DFT results

Calculations on a (100)-oriented surface of AuSnBi₂ in Pmmn, No. 59 (5.9 Å thick film) with optB88-vdW (remark: doubtful: it includes the strain energy of another functional's geometry) yield a surface energy γ of 0.50 J m⁻².